The reaction Pb* + 2 F* + 2 C2H6(g) → Pb vacancy + Pb(C2H5)2(g) + 2 HF(g) at a top Pb atom (originally bonded to 7 F) on (111) crystal plane of beta-phase PbF2, as a surface (1.35 nm² slab cell) was studied in RPBE//r²SCAN+rVV10 (remark: r2SCAN+rVV10 missed its lab check on which materials etch; may include a rearrangement of the surface; the vacancy's form may be peculiar to r2SCAN+rVV10), where its energy change of the overall reaction per etched atom equals 6.23 eV.
Within HSE06-D3(BJ)//r²SCAN+rVV10, the etch reaction FeCl2(s) + CH3CN(g) → FeCl2(CH3CN)(g) of bulk crystalline FeCl2 (space group C2/m) (remark: only r2SCAN+rVV10 has a lab check's verdict) is found to have an energy change of the overall reaction per etched atom of 1.29 eV.
Within ωB97M-V//r²SCAN+rVV10, the reaction Al* + 3 F* + 2 C2H6(g) → Al vacancy + AlF(C2H5)2(g) + 2 HF(g) at a top Al atom (originally bonded to 5 F) on α-phase AlF3(11-20) (1.39 nm² slab cell) (remark: r2SCAN+rVV10 missed its lab check on which materials etch) is found to have an energy change of the overall reaction per etched atom of 7.93 eV.
The etch reaction InF3(s) + Htfac(g) → InF2(tfac)(g) + HF(g) (tfac = trifluoroacetylacetonate) of bulk crystalline InF3 (space group R-3c) was studied in r²SCAN+rVV10, where its energy change of the overall reaction per etched atom equals 2.83 eV.
The reaction Zr* + 4 F* + 4 SiBr4(g) → Zr vacancy + ZrBr4(g) + 4 SiFBr3(g) at a top Zr atom (originally bonded to 6 F; already out on the surface, 6.4 Å from its lattice site) on fluorinated monoclinic ZrO2(-111), with 18.0 F per nm² (in a rebuilt form of the surface, 1.33 nm² cell) was studied in ωB97M-V//r²SCAN+rVV10 (remark: r2SCAN+rVV10 missed its lab check on which materials etch; the surface has many rebuilt forms, and lower ones may exist; the surface is metastable, as it has a lower form), where its energy change of the overall reaction per etched atom equals 1.24 eV.
Within r²SCAN+rVV10, the reaction Y* + 3 F* + 3 Ga(NMe2)3(g) → Y vacancy + Y(NMe2)3(g) + 3 GaF(NMe2)2(g) at a top Y atom (originally bonded to 3 O and 3 F) on fluorinated Y2O3(111) surface of the bixbyite phase at a F coverage of 3.1 nm⁻² (1.94 nm² slab cell) (remark: this method missed its lab check on which materials etch) is found to have an energy change of the overall reaction per etched atom of 10.90 eV.
Within ωB97M-V//r²SCAN+rVV10, the reaction Ca* + 2 F* + 2 SiH4(g) → Ca vacancy + CaH2(g) + 2 SiH3F(g) at a top Ca atom (originally bonded to 7 F) on (111)-oriented CaF2 surface (1.52 nm² slab cell) (remark: r2SCAN+rVV10 missed its lab check on which materials etch) is found to have an energy change of the overall reaction per etched atom of 8.78 eV.
The etch reaction GeO2(s) + 4 Hacac(g) → Ge(acac)4(g) + 2 H2O(g) of bulk crystalline GeO2 (space group P42/mnm) was studied in r²SCAN+rVV10, where its energy change of the overall reaction per etched atom equals 1.31 eV.
The reaction Ga* + 3 F* + 2 HCOOH(g) → GaF(HCOO)2(g) + 2 HF(g) at the added Ga atom (originally bonded to 6 F) on GaF3(01-12) with an extra GaF3 formula unit (2.01 nm² slab cell) was studied in rev-vdW-DF2//r²SCAN+rVV10 (remark: r2SCAN+rVV10 missed its lab check on which materials etch), where its energy change of the overall reaction per etched atom equals 1.69 eV.
The reaction Co* + 2 CH3COOH(g) → Co vacancy holding 2 H + Co(CH3COO)2(g) at a top Co atom (originally bonded to 5 O) on unpassivated CoO(100) surface (1.42 nm² slab cell) was studied in HSE06-D3(BJ)//r²SCAN+rVV10 (remark: r2SCAN+rVV10 missed its lab check on which materials etch; a structure isn't fully relaxed; another spin state is close in energy), where its energy change of the overall reaction per etched atom equals 0.60 eV.
The reaction Al* + 3 iPrOH(g) → Al vacancy holding 3 H + Al(OiPr)3(g) at a top Al atom (originally bonded to 3 O) on bare (0001) surface of α-Al2O3 (1.37 nm² slab cell) was studied in rev-vdW-DF2//r²SCAN+rVV10 (remark: r2SCAN+rVV10 missed its lab check on which materials etch), where its energy change of the overall reaction per etched atom equals -0.48 eV.
The reaction Mg* + 2 Cl* + 2 CNCH3(g) → Mg vacancy + MgCl2(CNCH3)2(g) at a top Mg atom (originally bonded to 5 Cl) on (10-14)-oriented MgCl2 surface (1.56 nm² slab cell) was studied in RPBE//r²SCAN+rVV10 (remark: not checked against measurements), where its energy change of the overall reaction per etched atom equals 0.48 eV.
The reaction Zn* + 2 F* + 2 CF3COOH(g) → Zn vacancy + Zn(CF3COO)2(g) + 2 HF(g) at a top Zn atom (originally bonded to 5 F) on (110)-oriented ZnF2 surface (1.65 nm² slab cell) was studied in rev-vdW-DF2//r²SCAN+rVV10 (remark: r2SCAN+rVV10 missed its lab check on which materials etch), where its energy change of the overall reaction per etched atom equals 2.79 eV.
The etch reaction HfF4(s) + 2 Htfac(g) → HfF2(tfac)2(g) + 2 HF(g) (tfac = trifluoroacetylacetonate) of bulk crystalline HfF4 (space group C2/c) was studied in ωB97M-V//r²SCAN+rVV10 (remark: only r2SCAN+rVV10 has a lab check's verdict), where its energy change of the overall reaction per etched atom equals 2.05 eV.
Within HSE06-D3(BJ)//r²SCAN+rVV10, the etch reaction AgCl(s) + DME(g) → AgCl(DME)(g) (DME = 1,2-dimethoxyethane) of bulk crystalline AgCl (space group Fm-3m) (remark: only r2SCAN+rVV10 has a lab check's verdict) is found to have an energy change of the overall reaction per etched atom of 1.41 eV.
The reaction Sn* + 4 F* + NH3(g) → Sn vacancy + SnF3(NH2)(g) + HF(g) at a top Sn atom (originally bonded to 5 O and 1 F) on fluorinated rutile SnO2(110), with 9.3 F per nm² (1.29 nm² cell) was studied in r²SCAN+rVV10 (remark: this method missed its lab check on which materials etch; sensitive to the slab's thickness), where its energy change of the overall reaction per etched atom equals 6.28 eV.
The etch reaction SnF4(s) + 3 HCOOH(g) → SnF(HCOO)3(g) + 3 HF(g) of bulk crystalline SnF4 (space group I4/mmm) was studied in RPBE//r²SCAN+rVV10 (remark: only r2SCAN+rVV10 has a lab check's verdict), where its energy change of the overall reaction per etched atom equals 0.38 eV.
The reaction Cr* + 3 HCOOH(g) → Cr vacancy holding 3 H + Cr(HCOO)3(g) at a top Cr atom (originally bonded to 5 O) on unpassivated Cr2O3(01-12) surface (1.32 nm² slab cell) was studied in HSE06-D3(BJ)//r²SCAN+rVV10 (remark: r2SCAN+rVV10 missed its lab check on which materials etch; the last uptake includes an O atom's return to its site), where its energy change of the overall reaction per etched atom equals -0.88 eV.
The reaction Sc* + 3 F* + 3 C2H6(g) → Sc vacancy + Sc(C2H5)3(g) + 3 HF(g) at a top Sc atom (originally bonded to 5 F) on fivefold-coordinated site on ScF3(100) (1.62 nm² slab cell) was studied in r²SCAN+rVV10 (remark: this method missed its lab check on which materials etch; includes a rearrangement of the surface; the vacancy's form may be peculiar to r2SCAN+rVV10), where its energy change of the overall reaction per etched atom equals 13.40 eV.
The etch reaction LiF(s) + 2 NMe3(g) → LiF(NMe3)2(g) of bulk LiF (space group Fm-3m) was studied in r²SCAN+rVV10, where its energy change of the overall reaction per etched atom equals 1.34 eV.
The etch reaction NiF2(s) + 2 PMe3(g) → NiF2(PMe3)2(g) of bulk crystalline NiF2 (space group P42/mnm) was studied in RPBE//r²SCAN+rVV10 (remark: only r2SCAN+rVV10 has a lab check's verdict), where its energy change of the overall reaction per etched atom equals -0.82 eV.
Within HSE06-D3(BJ)//r²SCAN+rVV10, the reaction Y* + 3 F* + 3 Al(CH3)3(g) → Y(CH3)3(g) + 3 AlF(CH3)2(g) at the added Y atom (originally bonded to 6 F) on YF3(010) with an extra YF3 formula unit (1.66 nm² slab cell) (remark: r2SCAN+rVV10 missed its lab check on which materials etch) is found to have an energy change of the overall reaction per etched atom of 5.18 eV.
The reaction Ca* + 2 HCl(g) + 2 pyridine(g) → Ca vacancy holding 2 H + CaCl2(py)2(g) (py = pyridine) at a top Ca atom (originally bonded to 5 O) on unpassivated CaO(100) surface (1.37 nm² slab cell) was studied in HSE06-D3(BJ)//r²SCAN+rVV10 (remark: not checked against measurements), where its energy change of the overall reaction per etched atom equals -2.10 eV.
The etch reaction MnCl2(s) + 2 CH3CN(g) → MnCl2(CH3CN)2(g) of bulk crystalline MnCl2 (space group R-3m) was studied in ωB97M-V//r²SCAN+rVV10 (remark: only r2SCAN+rVV10 has a lab check's verdict), where its energy change of the overall reaction per etched atom equals 0.92 eV.
The etch reaction 1/2 La2O3(s) + 3 HCl(g) + 2 CO(g) → LaCl3(CO)2(g) + 1.5 H2O(g) of bulk crystalline La2O3 (space group P-3m1) was studied in ωB97M-V//r²SCAN+rVV10 (remark: only r2SCAN+rVV10 has a lab check's verdict; the last uptake includes an O atom's return to its site), where its energy change of the overall reaction per etched atom equals -0.23 eV.
Within r²SCAN+rVV10, the etch reaction CrF3(s) + H(Me2amd)(g) → CrF2(Me2amd)(g) + HF(g) (Me2amd = N,N'-dimethylacetamidinate) of bulk crystalline CrF3 (space group R-3c) is found to have an energy change of the overall reaction per etched atom of 3.42 eV.
The reaction Hf* + 4 F* + 2 SiH4(g) → Hf vacancy + HfH2F2(g) + 2 SiH3F(g) at a top Hf atom (originally bonded to 6 F) on non-crystalline HfOF2 (1.39 nm² slab cell) was studied in RPBE//r²SCAN+rVV10 (remark: r2SCAN+rVV10 missed its lab check on which materials etch; one site of one small amorphous model), where its energy change of the overall reaction per etched atom equals 2.98 eV.
Within r²SCAN+rVV10, the reaction Ba* + 2 F* + H2(g) → Ba vacancy + BaHF(g) + HF(g) at a top Ba atom (originally bonded to 7 F) on BaF2(111) (1.48 nm² cell) (remark: this method missed its lab check on which materials etch) is found to have an energy change of the overall reaction per etched atom of 8.38 eV.
The reaction Fe* + Hhfac(g) → Fe(hfac)(g) + 0.5 H2(g) at the added Fe atom (originally bonded to 4 Fe) on Fe(110) with an adatom (1.44 nm² slab cell) was studied in r²SCAN+rVV10 (remark: not checked against measurements; another spin state is close in energy), where its energy change of the overall reaction per etched atom equals 2.15 eV.
Within r²SCAN+rVV10, the reaction Cd* + 2 F* + HCOOH(g) → Cd vacancy + CdF(HCOO)(g) + HF(g) at a top Cd atom (originally bonded to 7 F) on (111)-oriented CdF2 surface (1.50 nm² slab cell) (remark: this method missed its lab check on which materials etch) is found to have an energy change of the overall reaction per etched atom of 4.42 eV.
Within RPBE//r²SCAN+rVV10, the reaction Hf* + 4 Cl* + SMe2(g) → Hf vacancy + HfCl4(SMe2)(g) at a top Hf atom (originally bonded to 4 O and 3 Cl) on chlorinated monoclinic HfO2(-111), with 9.2 Cl per nm² (1.31 nm² cell) (remark: not checked against measurements; includes the strain of a crowded layer; may include a rearrangement of the surface) is found to have an energy change of the overall reaction per etched atom of -2.74 eV.
Within RPBE//r²SCAN+rVV10, the etch reaction SrF2(s) + 2 HCOOH(g) → Sr(HCOO)2(g) + 2 HF(g) of bulk SrF2 (space group Fm-3m) (remark: only r2SCAN+rVV10 has a lab check's verdict) is found to have an energy change of the overall reaction per etched atom of 2.77 eV.